Calculated properties

crystal; system; method; remark; result
amorphous HfO2 surface with an OH density of 6.7 nm⁻²; "reaction O-[C4H12NSi]* + Hf(NO3)4 → O-Hf(NO3)3* + [C4H12NSi]NO3 at a full inhibitor layer of bis(dimethylamino)dimethylsilane (bound by SiMe2(NMe2)2 + H* → SiC4H12N* + C2H7N; 1.7 per nm²), lateral cell area: 1.19 nm²"; r²SCAN+rVV10; "an unconfirmed saddle; one patch of a glass that a learned potential made"; "Bader charge on the reacting Si atom in the transition state 2.97 e; Bader charge on the reacting Hf atom in the transition state 2.69 e"
clean TiN (100) facet; "tris(methylcyclopentadienyl)yttrium adsorbed on a full inhibitor layer of butanethiol (bound by BuSH → C4H9S* + ½ H2; 5.6 per nm²), lateral cell area: 1.78 nm²"; transition-state theory on r²SCAN+rVV10; "not checked against measurements; its electronic state is in doubt; the reference layer relaxed to a lower form; with estimated vibrations"; log10 k_des (k_des in s⁻¹) for desorption of the intact molecule at 150 °C 12.7